Crystal & Case & Functional & Remark & Shortest nonbonded distance from N of the adsorbed species to Cl of the substrate surface [Å] \\
\hline
SiH3(NMe2) adsorbed on Si0.5Ge0.5(100)-(2×1), with one Cl on each dimer atom & coverage 0.82 per nm², intact & r2SCAN+rVV10 & one random arrangement of the alloy & 3.04 \\